DFT results

The reaction O-SiH3* + tBuOH → O-SiH2(OtBu)* + H2 (co-reactant's ligand exchange; following O-H* + SiH3(NiPr2) → O-SiH3* + HNiPr2; the grafted Si is bonded to one O of the surface) on α-cristobalite SiO2(101) slab with 4.9 single Si–OH groups per square nanometer of surface (lateral cell size 1.63 nm²) was studied in rev-vdW-DF2//r2SCAN+rVV10 (remark: r2SCAN+rVV10 missed its lab check on barriers; a higher saddle may lie on the way), where its E(TS) − E(adsorbed reactants) equals 1.53 eV, its ΔE‡ relative to separated reactants equals 0.61 eV and its reverse activation energy relative to the adsorbed products equals 1.99 eV.